Q: What does r2SCAN give for SbTe [P3̄m1, trigonal]?
A: The volume is 33.7 Å³ per atom.